First-principles data

Al₃La₂Pt₄ (Cmce, #64)
functional: r²SCAN
interband ε2 (0.5 eV): 78
interband ε2 (0.75 eV): 63
interband ε2 (1 eV): 44
interband ε2 (1.25 eV): 33
interband ε2 (1.5 eV): 21
interband ε2 (2 eV): 17

Ag₄MgSc (Cmmm, #65)
functional: r²SCAN
interband ε2 (3 eV): 12
interband ε2 (5 eV): 5.0

AlAu₈Ge₂ (Immm, #71)
functional: r²SCAN
interband ε2 (0.5 eV): 106
interband ε2 (0.75 eV): 77
interband ε2 (1 eV): 66
interband ε2 (1.25 eV): 42
interband ε2 (1.5 eV): 33
interband ε2 (2 eV): 22

AlMnNiRh (F4̄3m, #216)
functional: r²SCAN
interband ε2 (0.5 eV): 27
interband ε2 (0.75 eV): 15
interband ε2 (1 eV): 14
interband ε2 (1.25 eV): 14
interband ε2 (1.5 eV): 17
interband ε2 (2 eV): 15

FeRhIr (I4mm)
functional: r²SCAN
interband ε2 (0.5 eV): 175
interband ε2 (0.75 eV): 108
interband ε2 (1 eV): 88
interband ε2 (1.25 eV): 70
interband ε2 (1.5 eV): 58
interband ε2 (2 eV): 37

Ir₃NbV₂ (P4/mmm, #123)
functional: r²SCAN
interband ε2 (3 eV): 28
interband ε2 (5 eV): 12

Cu₅Y₂Zn₁₂ (R3̄m, #166)
functional: r²SCAN
interband ε2 (0.5 eV): 163
interband ε2 (0.75 eV): 87
interband ε2 (1 eV): 52
interband ε2 (1.25 eV): 30
interband ε2 (1.5 eV): 19
interband ε2 (2 eV): 9.9

BPt₂Rh₄Y₂ (I4/mmm, #139)
functional: r²SCAN
interband ε2 (3 eV): 16
interband ε2 (5 eV): 10